crystal & case & method & remark & forward-switching intrinsic E_c, from the steepest gradient of the energy–polarization path [MV/cm] & intrinsic coercive field from the maximum slope of the switching path, backward [MV/cm] \\
\hline
polar Pca2₁ HfO2 containing Sr on 3.12% of cation sites together with compensating O-site vacancies on 1.56% of O sites & stress-free, single Hf31SrO63 special quasirandom structure, collective polarization reversal through the Pbcm intermediate with oxygen crossing the cation planes & r2SCAN+rVV10 & this method missed its lab check; real films switch at far lower fields & 18.2 & 18.1 \\